DFT results

Q: What does OFR2 give for ScYPt2 [P4/mmm]?
A: The formation energy from the elements is -1.22 eV/atom.